Computed values

Hg2Mg5S4Se3 (R3m) / PET-OMAD-S (machine-learned potential) / lowest optical phonon at the zone centre (negative if imaginary): 19.48 cm⁻¹